Simulation summary

monoclinic HfO₂, Sr atom occupying a Hf lattice site complexed with a Ta atom occupying a Hf lattice site, charge 0, spin 1/2, about C1 symmetry, nucleus: Hf with 7 O at 1.97 to 2.41 Å, 2.09 Å from the atom with the most spin; r²SCAN on HSE06 geometries (remark: the isotropic part lacks core polarization); isotropic ¹⁷⁷Hf hyperfine coupling a -20.8 MHz; axial ¹⁷⁷Hf hyperfine coupling b (A∥ = a + 2b) -0.99 MHz
diamond(111), with one H on each top C atom, ordered monolayer of the alkene C10H20 (C-H* + R-CH=CH2 → C-CH2CH2R*, R = octyl), 4.56 molecules per nm², 1 per cell; BEEF-vdW on rev-vdW-DF2 geometries (remark: not checked against measurements); reaction energy per molecule (from the uncoated surface and the gas, negative if favourable) -0.41 eV